Simulation summary

Q: What does PBEsol ΔSCF on r²SCAN geometries give for a Cl–vacancy defect pair (Cl_O–V_O) in α-Al₂O₃ [R-3c, No. 167] (charge +1, atom: Al with 3 O at 1.79 to 2.10 Å and 1 Cl at 2.19 Å, 1.4 Å from the defect) (remark: such values missed their lab check, which had only other elements)?
A: The ΔE_B(Al 2p) relative to the perfect crystal is -0.07 eV.

Task: estimate the HSE06 ΔSCF on r²SCAN geometries result for O on N's site in wurtzite AlN [P63mc] (charge -1, atom: Al with 1 O at 1.74 Å and 3 N at 1.87 to 1.89 Å, 1.7 Å from the defect) (remark: such values missed their lab check, which had only other elements).
Answer: ΔE_B(Al 2p) relative to the perfect crystal -0.39 eV